r2SCANh gives Nb$_{3}$Ta$_{2}$Lu$_{5}$O$_{20}$ in C2/c a calculated E$_{gap}$ of 5.04 eV.